Fr2KYBr6(110) (Fm-3m), 12.4 Å thick layer by HSE06 hybrid DFT → electron affinity χ 2.1 eV
Cs2BaI4 (C2/m), (010) surface, 7.6 Å film by r2SCAN+D4 → electron affinity χ 2.0 eV
Sb4STe5 (Cm), free-standing 2D crystal, layer number N = 1 by rVV10 (remark: doubtful) → electron affinity χ 4.5 eV
Cd3S2Te(010) (Fdd2), 6.4 Å thick layer by DFT (PBEsol) → electron affinity χ 4.0 eV
InGaS2Se(010) (Cm), 7.6 Å thick layer by r2SCAN meta-GGA → electron affinity χ 4.1 eV
NaGeBiTe3(11-20) (P3m1), 10.8 Å thick layer by rVV10 → electron affinity χ 4.0 eV
Ga2AlBAs4(010) (Cm), 9.6 Å thick layer by r2SCAN meta-GGA → electron affinity χ 4.3 eV
Li3TaO4 (lithium orthotantalate) (C2/m), (010) facet, 4.6 Å thick layer by r2SCAN meta-GGA → electron affinity χ 4.7 eV
VNbO4 (C2/c), (010) surface, 10.0 Å film by r2SCAN meta-GGA (remark: doubtful: the cell isn't fully relaxed) → electron affinity χ 5.0 eV
Sn2Si5 (C2/m), (001) surface, 9.2 Å film, hydrogen-capped by HISS → electron affinity χ 3.7 eV
Sr2BiI(11-20) (R-3m), 9.7 Å thick layer by DFT (PBEsol) → electron affinity χ 2.9 eV
LaIn3Bi2(001) (C2/c), 4.6 Å thick layer by r2SCAN meta-GGA → electron affinity χ 4.1 eV
Cu2GeSSe2(100) (Cmc2_1), 5.8 Å thick layer by vdW-DF2 → electron affinity χ 4.6 eV
Pb3SnSe4(010) (C2/m), 4.3 Å thick layer by HISS+SOC → electron affinity χ 3.5 eV
TeSe2, Po substituting for Te in a sheet, 1 in 12 by WC (remark: doubtful: the cells may differ in a second way, such as a distortion that only some of them made, so their differences needn't come from the stated change) → electron affinity χ 3.9 eV
In3Al2AsSb4(100) (I-4m2), 8.9 Å thick layer by r2SCAN+D3(BJ)-ATM → electron affinity χ 4.0 eV
MgCuAs, thin (11-20)-oriented layer, thickness: approx. 8 Å, indexing: ordered cell, substitution: Zn for outermost Mg by DFT (PBEsol) → electron affinity χ 4.5 eV
MgSbSe2I(010) (C2/m), 8.1 Å thick layer by DFT-LDA → electron affinity χ 4.3 eV
Si (P21/m), (010) surface, 9.6 Å film, hydrogen-capped by r2SCAN+rVV10 → electron affinity χ 3.2 eV
NaAg2Cl3(100) (I4/mmm), 7.8 Å thick layer by r2SCAN meta-GGA → electron affinity χ 3.4 eV
alpha-Sn (Fd-3m), (311) surface, 5.9 Å film, hydrogen-capped by DFT (PBEsol) → electron affinity χ 3.7 eV
SnTe2 (Pa-3), (110) surface, 10.6 Å film by vdW-DF3-opt2 → electron affinity χ 3.9 eV
Ga3NPSb (Cm), (010) surface, 5.6 Å film by HISS → electron affinity χ 4.3 eV
Pb4CdS5(001) (I4/m), 8.8 Å thick layer by DFT (PBEsol) → electron affinity χ 3.5 eV
BaAgP (P63/mmc), (11-20) surface, 8.9 Å film by HSE06 hybrid DFT → electron affinity χ 2.4 eV
As2S2Se (P21/c), sheet, 1 layer by HSE06+D3 → electron affinity χ 3.3 eV
Rb2LiAlH6(110) (Fm-3m), 5.6 Å thick layer by TM → electron affinity χ 1.8 eV
Ba2SeTe (P4/mmm), (110) surface, 13.5 Å film by TASK → electron affinity χ 1.2 eV
Fr2TaOCl5 (I4mm), (100) surface, 14.2 Å film by HISS → electron affinity χ 3.4 eV
HgGeSe(100) (P2_1/m), 7.9 Å thick layer by HISS+SOC → electron affinity χ 4.0 eV
LaY2ScO6(010) (Cm), 5.6 Å thick layer by vdW-DF-C09 → electron affinity χ 1.1 eV
PbSnSSe(11-20) (R3m), 6.3 Å thick layer by DFT (PBEsol) (remark: doubtful: the cells may differ in a second way, such as a distortion that only some of them made, so their differences needn't come from the stated change) → electron affinity χ 4.0 eV